DFT results

- amorphous SiO2 with 4.1 OH per nm², band of the bend of OH bonded to Si (the higher in wavenumber of 2 such; one mode per cell) at the reacting site after the step O-H* + O-Ru(C5H5)* → (O)2Ru* + CpH (earlier: RuCp2 binds at O-H and loses Cp as CpH), 1.5 nm² cell: PBEsol (remark: not checked against measurements; one small patch, and a learned potential made the glass; the product may have lower forms) I_IR per cell (E ⊥ surface) 2.4 km/mol
- clean Si(111)-2×2 with adatoms, band of the bend of SiH bonded to two Cl and Si (the lower in wavenumber of 2 such; one mode per cell) at the reacting site after the step SiH2Cl2(g) → SiHCl2* + H* (at an adatom and the nearest rest atom (bare Si and bare Si)), 1.5 nm² cell: rev-vdW-DF2 (remark: not checked against measurements; the product may have lower forms) I_IR per cell (E ⊥ surface) 100 km/mol